First-principles data

According to binary-encounter-Bethe (BEB) theory on Hartree-Fock orbitals with an ωB97M-V threshold, gaseous CoCp(CO)(CNMe) (name: carbonyl(cyclopentadienyl)(methyl isocyanide)cobalt) (remark: not checked against measurements; its ionization threshold is unsure) has a 50 eV total electron ionisation (EI) cross-section of 20.1 Å², a 70 eV total electron ionisation (EI) cross-section of 22.0 Å², a 100 eV total electron ionisation (EI) cross-section of 22.2 Å², a 200 eV total electron ionisation (EI) cross-section of 18.6 Å², a 500 eV total electron ionisation (EI) cross-section of 11.6 Å² and a 1000 eV total electron ionisation (EI) cross-section of 7.19 Å².
According to binary-encounter-Bethe (BEB) theory on G0W0 levels//ωB97X-D3(BJ), gaseous LaH(iPr)2 (name: hydridodiisopropyllanthanum) (remark: not checked against measurements) has a 50 eV total electron ionisation (EI) cross-section of 25.7 Å², a 70 eV total electron ionisation (EI) cross-section of 26.4 Å², a 100 eV total electron ionisation (EI) cross-section of 25.0 Å², a 200 eV total electron ionisation (EI) cross-section of 19.1 Å², a 500 eV total electron ionisation (EI) cross-section of 10.9 Å² and a 1000 eV total electron ionisation (EI) cross-section of 6.55 Å².
At the binary-encounter-Bethe (BEB) theory on G0W0 levels//ωB97X-D3(BJ) level, gaseous Ti(OMe) (name: methoxotitanium) (remark: not checked against measurements; a ground state's spin is unsure) shows a 50 eV total electron ionisation (EI) cross-section of 10.1 Å², a 70 eV total electron ionisation (EI) cross-section of 10.4 Å², a 100 eV total electron ionisation (EI) cross-section of 10.1 Å², a 200 eV total electron ionisation (EI) cross-section of 8.12 Å², a 500 eV total electron ionisation (EI) cross-section of 4.86 Å² and a 1000 eV total electron ionisation (EI) cross-section of 2.97 Å².
According to binary-encounter-Bethe (BEB) theory on G0W0 levels//ωB97X-D3(BJ), gaseous ZrBr2 (name: zirconium dibromide) (remark: not checked against measurements) has a 50 eV total electron ionisation (EI) cross-section of 14.2 Å², a 70 eV total electron ionisation (EI) cross-section of 14.2 Å², a 100 eV total electron ionisation (EI) cross-section of 13.2 Å², a 200 eV total electron ionisation (EI) cross-section of 9.80 Å², a 500 eV total electron ionisation (EI) cross-section of 5.48 Å² and a 1000 eV total electron ionisation (EI) cross-section of 3.26 Å².
According to binary-encounter-Bethe (BEB) theory on G0W0 levels//ωB97X-D3(BJ), gaseous Mn(OH)(Me-amd) (name: (N,N'-dimethylacetamidinato)(hydroxo)manganese) (remark: not checked against measurements) has a 50 eV total electron ionisation (EI) cross-section of 20.0 Å², a 70 eV total electron ionisation (EI) cross-section of 21.5 Å², a 100 eV total electron ionisation (EI) cross-section of 21.4 Å², a 200 eV total electron ionisation (EI) cross-section of 17.6 Å², a 500 eV total electron ionisation (EI) cross-section of 10.7 Å² and a 1000 eV total electron ionisation (EI) cross-section of 6.62 Å².
At the binary-encounter-Bethe (BEB) theory on Hartree-Fock orbitals with an ωB97M-V threshold level, gaseous SePh2 (name: diphenylselenium) (remark: not checked against measurements) shows a 50 eV total electron ionisation (EI) cross-section of 27.5 Å², a 70 eV total electron ionisation (EI) cross-section of 28.9 Å², a 100 eV total electron ionisation (EI) cross-section of 27.8 Å², a 200 eV total electron ionisation (EI) cross-section of 21.8 Å², a 500 eV total electron ionisation (EI) cross-section of 12.7 Å² and a 1000 eV total electron ionisation (EI) cross-section of 7.64 Å².
According to binary-encounter-Bethe (BEB) theory on G0W0 levels//ωB97X-D3(BJ), gaseous ZrCp2Cl (name: chlorobis(cyclopentadienyl)zirconium) (remark: not checked against measurements) has a 50 eV total electron ionisation (EI) cross-section of 31.9 Å², a 70 eV total electron ionisation (EI) cross-section of 33.1 Å², a 100 eV total electron ionisation (EI) cross-section of 31.8 Å², a 200 eV total electron ionisation (EI) cross-section of 24.7 Å², a 500 eV total electron ionisation (EI) cross-section of 14.3 Å² and a 1000 eV total electron ionisation (EI) cross-section of 8.61 Å².